alpha-SnO (P4/nmm), interstitial Si by hybrid DFT (HSE06) (remark: a lower state may be missing; this method missed its lab check) -> highest stable charge 1 e, lowest stable charge 0.00 e
a-Si3N4 slab terminated by NH2 (4.3 nm⁻²) and NH (4.3 nm⁻²), reaction N-[C3H7Cl2Si]* + MoCl5 → N-MoCl4* + [C3H7Cl2Si]Cl at a full inhibitor layer of trichloro(propyl)silane (bound by Si(nPr)Cl3 + H* → SiC3H7Cl2* + HCl; 2.6 per nm²), surface cell area 1.16 nm² by optB88-vdW//r2SCAN+rVV10 (remark: not checked against measurements; from a constrained structure, not a true saddle; its edge-sharing tetrahedra may be unusually reactive; one patch of a glass that a learned potential made; the slab has a lower form) -> transition-state energy (relative to the separated reactants) 2.97 eV, activation barrier (from the adsorbed state) 3.93 eV
the gas-phase dissociative ionization e⁻ + Te(SiH3)Cl → TeCl⁺ + SiH3 + 2 e⁻ by PBE0-D3(BJ)//ωB97X-D3(BJ) (remark: not checked against measurements) -> thermochemical threshold energy at 0 K 11.33 eV
SiIOC(CH3)(CHC(CH3)(O))* → SiOC(CH3)(CHC(CH3)(O))* + I* on the Si-terminated IrSi(011) surface (b < a < c) by harmonic transition-state theory on RPBE//rev-vdW-DF2 -> log10 of the forward rate constant in s⁻¹ (200 °C) 4.4, log10 of the forward rate constant in s⁻¹ (300 °C) 5.8, log10 of the forward rate constant in s⁻¹ (400 °C) 6.8, log10 of the backward rate constant in s⁻¹ (300 °C, per site at unit coverages) 7.7
gas-phase DEA reaction CF3CH2CF3 + e⁻ → CF3CH2CF2 + F⁻, parent molecule: 1,1,1,3,3,3-hexafluoropropane by B2GP-PLYP-D3(BJ)//ωB97X-D3(BJ) (remark: not checked against measurements) -> thermochemical threshold energy at 0 K 1.89 eV
Si2CN4 (Aea2), interstitial H by r2SCAN with HSE06 band edges (remark: a lower state may be missing) -> highest stable charge 1 e, lowest stable charge -1 e
H3PO4-induced Si–N bond rupture in SiH(NH2)2–NHSiH3 (a model compound for polysilazane or hydrogen-rich nitride) in aqueous media, extra explicit waters: 3, etchant: 1 M, mechanism: associative by ωB97M-V/SMD//B3LYP-D4 (remark: this method missed its lab check; probably overstates the barrier, as another protonated group would leave first; ωB97M-V's Si-N barriers are far below those from measured etch rates) -> gas-phase electronic part of the Gibbs energy barrier at 25 °C 14.2 kJ/mol, continuum solvation part of the Gibbs energy barrier at 25 °C 21.1 kJ/mol, zero-point part of the Gibbs energy barrier at 25 °C -11.2 kJ/mol, thermal enthalpy part of the Gibbs energy barrier at 25 °C -0.4 kJ/mol, entropic (-TΔS) part of the Gibbs energy barrier at 25 °C 0.7 kJ/mol
gas-phase O-loss channel [IrOF3]⁺ → [IrF3]⁺ + O by ωB97M-V//ωB97X-D3(BJ) (remark: not checked against measurements; unsure, as CCSD(T) disagrees; includes a large, rough spin-orbit shift; a ground state's spin is unsure) -> dissociation energy at 0 K 3.07 eV
amorphous indium gallium zinc oxide with an atomic ratio of In:Ga:Zn = 5:1:6, 12 O atoms (those within 4 Å of the defect) at an O vacancy holding one H (charge +1; as H on metal; the missing O was bonded to 1 In and 3 Zn; nearest metals Zn at 1.8 Å, In at 2.1 Å, Zn at 2.4 Å, Zn at 2.4 Å and In at 3.6 Å) by DFT (r2SCAN) (remark: not checked against measurements; a learned potential made the glass; without the cell's charged background, about 0.2 eV higher per unit of positive charge) -> mean initial-state O 1s binding-energy shift (relative to the same atoms without the defect) 0.16 eV
amorphous oxide of Ga and Zn in the atomic ratio 1:5, Zn atom (bonded to 4 O; 3.60 Å from the defect) at an O vacancy holding one H (charge -1; as H on metal; the missing O was bonded to 2 Ga and 1 Zn; nearest metals Ga at 1.7 Å, Zn at 1.8 Å, Ga at 2.5 Å, Zn at 3.1 Å and Zn at 3.3 Å) by HSE06 on r2SCAN geometries (remark: such values missed their lab check; a learned potential made the glass; metals trap two of the electrons, and in HSE06 such forms are almost never as stable as charge +1) -> quadrupole coupling C_Q of ⁶⁷Zn -21.4 MHz
tetragonal (P4mm) PbZr0.5Ti0.5O3(001) sandwiched between short-circuited Pt(001) electrodes, 17 cation planes thick, ending in (Zr,Ti)O2, ordered alloy, fcc Pt strained to fit the film, abrupt single-domain model, planes counted from the interface that the polarization points away from by r2SCAN+rVV10 (remark: not checked against measurements) -> density of states at the Fermi level in cation plane 13 0.00026 per eV per cation, density of states at the Fermi level in cation plane 14 0.00042 per eV per cation, density of states at the Fermi level in cation plane 15 0.0089 per eV per cation, density of states at the Fermi level in cation plane 16 0.022 per eV per cation, density of states at the Fermi level in cation plane 17 0.12 per eV per cation
monoclinic hafnium(IV) oxide, pair made of C substituting for O and H in an interstitial position, at the O site with 3 Hf neighbors (average distance 2.08 Å), spin moment 0 μB in the +3 charge state and 1 μB in the +2 charge state, with the +3 charge state in a metastable structure by HISS (remark: it has rearranged away from the named sites; one charge is never the lowest (negative U); such values missed their lab check) -> vertical photoionization energy (electron release from charge +2) 6.00 eV
gaseous ZrHCl2, name: dichlorohydridozirconium by PBE0-D3(BJ)//ωB97X-D3(BJ) (remark: not checked against measurements) -> vertical ionization energy 8.00 eV, adiabatic ionization energy 7.61 eV, vertical electron affinity 1.08 eV
wurtzite ZnO with Mg on 16.7% of the cation sites, (0001) film at +1% biaxial strain, one quasi-random Zn40Mg8O48 cell by DFT (PBEsol) (remark: not checked against measurements) -> lattice constant a 3.269 Å, lattice constant c 5.143 Å
two-atom system of uncharged Be and Ga in free space, energies in the center-of-mass system, collision at zero impact parameter, lowest state found by scalar-relativistic LDA (remark: not checked against measurements) -> distance of closest approach (at 1 eV) 1.666 Å, distance of closest approach (at 3 eV) 1.494 Å, distance of closest approach (at 10 eV) 1.234 Å, distance of closest approach (at 30 eV) 0.955 Å, distance of closest approach (at 100 eV) 0.688 Å, distance of closest approach (at 300 eV) 0.4903 Å
the aqueous cleavage of the B-O bond of B(OH)F-OSi(OH)3 (a cluster model of borosilicate glass) by water, 3 further explicit waters, in pure water, associative path by ωB97M-V/C-PCM//B3LYP-D4 (remark: this method missed its lab check) -> Gibbs energy of the product complex relative to the separated reactants (25 °C) 16.0 kJ/mol